{"formula": "aluminum tantalate", "sg": "No. 12", "case": "(40-1) surface plane, outermost layer 2 O, subsurface Ta, from the bulk band edges", "xc": "HSE06", "electron affinity (EA) [eV]": 2.73}
{"formula": "CaMgOS", "sg": "Pca21", "case": "(010) surface, ending in CaS over MgO, from the bulk band edges", "xc": "HSE06", "electron affinity (EA) [eV]": 1.62}